Calculated properties

crystal; system; functional; remark; result
gaseous Co(MeCp)(CO); name: carbonyl(methylcyclopentadienyl)cobalt; ωB97X-D3(BJ); -; "center-to-ligand d_min(Co–C) 1.800 angstrom; center-to-ligand d_max(Co–C) 2.217 angstrom; C-Co-MeCp angle 135 degrees"
gaseous CoCp(CO)(NMe3); -; PBE0-D3(BJ); a ground state's spin is unsure; "closest Co-C separation between the central atom and its ligands 1.782 angstrom; longest Co–C coordination distance at the Co center 2.265 angstrom; d_Co-N (central atom-ligand bond) 2.252 angstrom; intrinsic atomic orbital charge on the central Co 0.85 e; net atomic charge of the central cobalt atom by Bader partitioning 0.78 e"
gaseous CoCp⁻; quartet, anion of: (cyclopentadienyl)cobalt; ωB97X-D3(BJ); a structure keeps a stray imaginary mode; "center-to-ligand d_min(Co–C) 2.199 angstrom; center-to-ligand d_max(Co–C) 2.205 angstrom"
gaseous CoCp(CO)(PH3); name: carbonyl(cyclopentadienyl)(phosphine)cobalt; ωB97X-D3(BJ); -; "center-to-ligand d_min(Co–C) 1.729 angstrom; center-to-ligand d_max(Co–C) 2.111 angstrom; cobalt–phosphorus distance 2.100 angstrom; θ(C-Co-Cp) 136 degrees; C–Co–P angle 93 degrees; Cp(centroid)–Co–P angle 132 degrees"
gaseous CoCp(CO)(py); py: pyridine; PBE0-D3(BJ); a ground state's spin is unsure; "closest Co-C separation between the central atom and its ligands 1.787 angstrom; longest Co–C coordination distance at the Co center 2.264 angstrom; d_Co-N (central atom-ligand bond) 2.159 angstrom; intrinsic atomic orbital charge on the central Co 0.86 e; net atomic charge of the central cobalt atom by Bader partitioning 0.79 e"
gaseous CoCp(OH2)⁻; doublet, rearranged, anion of: aqua(cyclopentadienyl)cobalt; ωB97X-D3(BJ); -; "shortest Co–C distance 2.144 angstrom; cobalt–oxygen distance 1.845 angstrom"